Calculated properties

tetragonal tungstic oxide in P4/nmm, No. 129 by DD-r²SCANH with spin-orbit coupling => offset of the lowest direct gap above the band gap computed with DD-r²SCANH 0.00 eV